Task: estimate the PBEsol result for Co (cobalt) (space group P6_3/mmc) (pulled along [0001] under a steady isostatic pressure of 4 GPa, otherwise free to deform, stress and strain zeroed after pressurization) (remark: past the first instability in PBEsol).
Answer: magnetic moment (per 2-atom cell, at 27.5% tensile strain) 3.47 μB, magnetic moment (per 2-atom cell, at 30% tensile strain) 3.49 μB, magnetic moment (per 2-atom cell, at 32.5% tensile strain) 3.5 μB and magnetic moment (per 2-atom cell, at 35% tensile strain) 3.51 μB